Ga4Al3N4Sb3 (Cm) by r2SCAN meta-GGA -> density of states within about 0.4 eV of the Fermi level 0.156 states/eV per atom
Mo5TiN6 (P-3m1), on the lattice of Hf5TiN6 by r²SCAN+SOC -> density of states within about 0.4 eV of the Fermi level 0.772 states/eV per atom
HfRu2IrO8 (C2/m) by RPBE -> density of states within about 0.4 eV of the Fermi level 0.648 states/eV per atom
HfV3O8 (Pmmm), +1.5% biaxial strain in the (001) plane by DFT (PBEsol) -> density of states within about 0.4 eV of the Fermi level 0.567 states/eV per atom, spin polarisation near the Fermi level 96.47 %, largest spin moment on one atom 1.050 μB, mean in-plane stress, positive in tension 7.958 GPa
YBa2Cu3O7 (Pmmm), +0.75% shear strain between [010] and [100] by r2SCAN meta-GGA -> density of states within about 0.4 eV of the Fermi level 0.246 states/eV per atom, energy relative to the unstrained cell 0.222 meV/atom, shear stress 0.722 GPa
Ti3Ta3C4N2 (P4mm), +1.2% shear strain between [110] and [001] by DFT (PBE) -> density of states within about 0.4 eV of the Fermi level 0.358 states/eV per atom, energy relative to the unstrained cell 0.821 meV/atom, shear stress 2.034 GPa
Sn2Si4C5Ge (Pm), +1.2% uniaxial strain along [100] by vdW-DF-cx -> density of states within about 0.4 eV of the Fermi level 0.096 states/eV per atom
VWO5 (Pmn21), no spin by PBE+U -> density of states within about 0.4 eV of the Fermi level 0.328 states/eV per atom